Simulation summary

compound, system, method, mean Bader charge ⟨q_H⟩ of its bonding partners before the recoil [e]
"initially bare Al(111), then modified (added H: 10.9 per nm²)", "recoil ejection of AlH from the surface, kick along the outward normal to the group AlH as a whole, which has 3 Al-Al and 3 Al-H bonds to the surface and whose Al lies 1.58 Å below the highest atom, 0.83 nm² cell at 0 K", r2SCAN meta-GGA, -0.82